Computed values

crystal, space group, experiment, method, remark, formation energy [eV per atom]
wurtzite-kesterite Ag2ZnSiS4, -, -, hybrid DFT (HSE06), doubtful: it includes the strain energy of another functional's geometry, -0.62
KBr2Cl, R-3m, -, PET-OMAD-S (machine-learned potential), -, -0.97
Ti4ZrMo3C4, "R3m, no. 160", -, BEEF-vdW, -, -0.42
MgNb2S6, C2/m, -, DFT (PBEsol), -, -0.82
Al2N, "R-3m, no. 166", -, rVV10, -, -0.56
TiHfCu2Ge4, "P4mm, no. 99", -, TPSS, doubtful: it includes the strain energy of another functional's geometry, -0.43
LiTaN2, "I-42d, no. 122", -, vdW-DF-C09, -, -1.30
CoPtSi2, Pmc21, -, AM05, -, -0.75
Ag2ZnGeS4, I-42m, "Ag2ZnGeS4 (phase not stated): formation enthalpy -448.9 kJ/mol, or -0.5816 eV/atom (298.15 K, from equilibrium with GeS, Ge and ZnS, extrapolated from about 500 K, EMF of galvanic cells)", r2SCAN-L, doubtful: it includes the strain energy of another functional's geometry, -0.45
RbAuI2, "P63/mmc, no. 194", -, PET-OMAD-S (machine-learned potential), -, -0.76
Ga4NSbPAs, "I-4, no. 82", -, hybrid DFT (HSE06), -, -0.25
H2MgO2, "Cm, no. 8", H2MgO2 (P-3m1): formation enthalpy -1.9164 eV/atom (298.15 K), DFT (PBEsol), -, -1.79